Calculated properties

bare rutile TiO2(110), ordered monolayer of the alcohol C8H18O (R-OH → RO* + H*, R = octyl, H* on a surface anion), 5.23 molecules per nm², 2 per cell | r²SCAN+rVV10 on rev-vdW-DF2 geometries (remark: not checked against measurements; sensitive to the slab's thickness; protons moved, so the layer isn't quite the equation's product) | reaction energy per molecule relative to the uncoated surface and gas-phase molecules (negative = favorable): -1.56 eV
(111) face of bare platinum, ordered monolayer of the phosphonic acid C18H39O3P (R-PO(OH)2 → RPO3H* + ½ H2, R = octadecyl), 3.75 molecules/nm², 1 per cell | r²SCAN+rVV10 on rev-vdW-DF2 geometries (remark: not checked against measurements) | reaction energy per molecule relative to the uncoated surface and gas-phase molecules (negative = favorable): -2.55 eV | surface work function prior to functionalisation: 5.84 eV